1. Ta3MoC4 (P3m1): r²SCAN mass density 12.79 g/cm^3, energy of cohesion 7.96 eV per atom, electronic DOS g(E$_F$) 0.25 per eV per atom
2. MgGa4N4 (R3m): a calculation of effective masses (r2SCAN on HSE06's structure, without spin-orbit coupling) r2SCAN-calculated average m$_h$* 3.13 m_e, DOS effective mass of electrons m$_{de}$ 0.18 m_e, electron effective mass in the lightest direction 0.15 m_e, largest principal value of the conduction-band effective mass tensor 0.21 m_e, CB to CB+1 separation ΔE at the CBM k-point 1.59 eV, m*$_{DOS}$,h 6.47 m_e
3. CaSeO$_2$ (P1): optB86b-vdW mass density 3.88 g/cm^3, decomposition energy (negative if stable) 94 meV/atom
4. BaTaN$_2$ (P4/nmm): r2SCAN+rVV10 transport spin polarisation P$_t$ (negative for minority spin) 0.0 %, root-mean-square Fermi speed ⟨v_F²⟩^(1/2) 3.78 10⁵ m/s, min. plasma freq. over all directions 2.98 eV, resistivity–MFP product 17.1 10⁻¹⁶ Ω m², ρ$_{0λ}$ along the optimal transport axis 16.0 10⁻¹⁶ Ω m², ρλ along the worst axis 19.9 10⁻¹⁶ Ω m²
5. Tl$_2$BaSnTe$_4$ (I$\bar{4}$2m): r2SCAN+rVV10 mass density 6.95 g/cm^3, decomposition energy (negative if stable) 0 meV/atom, energy of cohesion 3.32 eV per atom
6. CaMgPb$_2$ (P4/mmm), wavelength: 633, thickness: 10: PBEsol, for the best-conducting or the mean polarisation E$_{pl}$ of the lowest plasmon mode (best-conducting or average polarization) 11.69 eV
7. LiIrSb (F-43m), wavelength: 633, thickness: 10: PBEsol, for the best-conducting or the mean polarisation E$_{pl}$ of the lowest plasmon mode (best-conducting or average polarization) 3.92 eV
8. NaAgBr$_2$ (P4/mmm): r2SCAN+rVV10 DOS effective mass of electrons m$_{de}$ 0.25 m_e, electron effective mass in the lightest direction 0.25 m_e, largest principal value of the conduction-band effective mass tensor 0.27 m_e, CB to CB+1 separation ΔE at the CBM k-point 3.07 eV, m*$_{DOS}$,h 2.31 m_e, minimum eigenvalue of the hole effective-mass tensor 0.39 m_e
9. K$_2$Zn$_2$SbP (Pmm2): r²SCAN mass density 3.59 g/cm^3, decomposition energy (negative if stable) 33 meV/atom, energy of cohesion 2.29 eV per atom
10. Mo$_2$TcAl$_2$Si$_4$ (C222): PBEsol magnetic moment 0.00 Bohr magnetons per atom
11. CsLiTiSe3 (Cmc21): r2SCAN+rVV10 (remark: without LO-TO splitting) highest-frequency Γ mode without LO–TO splitting 452 cm-1
12. Ca$_2$CuO$_3$ (Immm): rev-vdW-DF2 enthalpy of formation -2.37 eV per atom
13. TiNbSbO$_6$ (P2$_1$/c): HSE06 calculated E$_g$ (direct) 3.04 eV
14. KAg$_2$Cl$_3$ (Immm): r2SCAN+rVV10 enthalpy of formation -1.18 eV per atom
15. Cs$_2$SeI$_4$ (I4/mmm): r2SCAN+rVV10 calculated E$_g$ 0.00 eV
16. TlCdBO$_3$ (P2$_1$3): HSE06 calculated E$_g$ (direct) 4.14 eV, calculated electronic band gap E$_g$ with SOC included 3.83 eV, mass density 6.27 g/cm^3, decomposition energy (negative if stable) 40 meV/atom
17. Bi3TeS2 (P-3m1): r2SCAN+rVV10 magnetic moment 0.00 Bohr magnetons per atom
18. Na$_2$S (P6$_3$mc): PBEsol mass density 1.99 g/cm^3 [measured: Na2S (C1, Fm-3m): density 1.856 g/cm³]
19. CuBC$_4$N$_4$ (P$\bar{4}$3m): r2SCAN+rVV10 magnetic moment 0.00 Bohr magnetons per atom
20. Be$_2$AlF$_7$ (R$\bar{3}$): HSE06, on the structure from r2SCAN+rVV10 high-frequency dielectric constant (HSE06) 1.72
21. NbSe$_3$ (Immm): r2SCAN+rVV10 calculated E$_g$ 0.00 eV [measured: NbSe3 (P21/m): band gap 0 eV (a metal, no gap)]
22. InAlSe$_3$ (Cmc2$_1$): HSE06+D3 calculated E$_g$ (direct) 2.20 eV, mass density 5.13 g/cm^3, decomposition energy (negative if stable) 9 meV/atom
23. NaSbSe$_2$ (R$\bar{3}$m): r²SCAN ion-clamped dielectric constant 10.63, wavenumber of the lowest optical phonon at the Γ point 48 cm-1, highest zone-centre phonon wavenumber with the longitudinal-optical (LO) correction 206 cm-1, average frequency of the IR-active modes 49 cm-1
24. Nd3GaO6 (Cmc21): r2SCAN, of the electrons alone, at long wavelengths refractive index 2.000, linear birefringence 0.031